First-principles data

formula  space group  system  functional  remark  VBM depth below vacuum [eV]
VSnS4  Pmn2_1  2D slab, 2 layers thick  r²SCAN+D3(BJ)  doubtful: the cells may differ in a second way, such as a distortion that only some of them made, so their differences needn't come from the stated change  6.36